Simulation summary

monoclinic GaSe4Ta in P2/c was studied in r²SCAN, where its formation energy equals -0.65 eV per atom.

RuNi3Si8 in Pm-3m was studied in PBEsol, where its lowest optical phonon at the zone centre (negative if imaginary) equals 149.2 cm⁻¹, its electron-phonon coupling constant λ equals 0.234 and its electrons' mean free path at 300 K equals 16.75 nm.

Within PBEsol, hexagonal SSc2Te in P6_3/mmc (-1.2% biaxial strain in the (0001) plane) is found to have a resistivity from phonons at 300 K (in the basal plane) of 19.98 μΩ cm, a resistivity from phonons at 300 K (along c) of 36.45 μΩ cm, an electron-phonon coupling constant λ of 0.109 and an electrons' mean free path at 300 K of 18.82 nm.

Within HSE06, MgZrIrMn in F-43m is found to have a net magnetic moment of 1.00 μB per atom.

Pb2NiF6 in P-3 was studied in HSE06, where its mean electron effective mass equals 1.37 electron masses.

Within SG4, orthorhombic CdHgMg2SSe3 in Amm2 is found to have a mean electron effective mass of 0.12 electron masses.

Within r²SCAN, tetragonal Al5PSb4 in I-4 is found to have a volume of 27.4 Å³ per atom.

Within HISS, HfNi2Si3 in P-4m2 is found to have a volume of 14.5 Å³ per atom.